First-principles data

According to LAK with a full core hole on r2SCAN geometries, an O atom (neighbours Zn at 1.89 Å (which has 4 O), Zn at 1.91 Å (4 O), In at 2.13 Å (6 O)) in a-InGaZnO (In:Ga:Zn = 1:1:2) (undefected host, quenched structure no. 8, broadening width 1 eV, energies corrected to reproduce the experimental peak in ZnO) (remark: not checked against measurements; a learned potential made the glass) has a cross section at the 1st of 2 maxima in the O K-edge NEXAFS spectrum of 0.98 Mb and a X-ray absorption cross-section σ at the 2nd of 2 O K-edge peaks of 0.98 Mb.

At the LAK with a full core hole on r2SCAN geometries level, an O atom (neighbours In at 2.07 Å (which has 5 O), In at 2.10 Å (6 O), In at 2.10 Å (5 O)) in a-InGaZnO (In:Ga:Zn = 3:1:1) (undefected host, quenched structure no. 5, broadening width 1 eV, energies corrected to reproduce the experimental peak in ZnO) (remark: not checked against measurements; a learned potential made the glass) shows a cross section at the 1st of 5 maxima in the O K-edge NEXAFS spectrum of 0.76 Mb, a X-ray absorption cross-section σ at the 2nd of 5 O K-edge peaks of 0.71 Mb, an O K-edge absorption cross section at the 3rd of 5 peaks of 0.66 Mb, a σ_peak (O K-edge, peak 4 of 5) of 0.40 Mb and a σ_peak (O K-edge, peak 5 of 5) of 0.38 Mb.

At the r2SCAN with half a core hole level, an O atom (of a hydroxyl; neighbours Ga at 1.87 Å (which has 4 O), In at 2.25 Å (6 O); H at 0.971 Å; 0.97 Å from the defect) at interstitial H (charge +1; as a hydroxyl; nearest metals Ga at 2.3 Å, In at 2.8 Å, Ga at 3.0 Å, Zn at 3.1 Å and Ga at 3.2 Å) in a-InGaZnO (In:Ga:Zn = 1:4:1) (broadening = 1 eV, energy calibrated to expt. ZnO peak) (remark: not checked against measurements; a learned potential made the glass; includes a lasting rearrangement of the glass) shows a cross section at the 1st of 2 maxima in the O K-edge NEXAFS spectrum of 1.26 Mb and a X-ray absorption cross-section σ at the 2nd of 2 O K-edge peaks of 1.54 Mb.

According to r2SCAN with a full core hole, an O atom (neighbours Ga at 1.80 Å (which has 4 O), Ga at 1.89 Å (4 O), Zn at 1.98 Å (4 O)) in amorphous Ga-Zn mixed oxide with a molar Ga-to-Zn ratio of 1:2 (undefected host, quenched structure no. 3, broadening width 1 eV, energies corrected to reproduce the experimental peak in ZnO) (remark: not checked against measurements; a learned potential made the glass) has a cross section at the 1st of 2 maxima in the O K-edge NEXAFS spectrum of 1.22 Mb and a X-ray absorption cross-section σ at the 2nd of 2 O K-edge peaks of 0.42 Mb.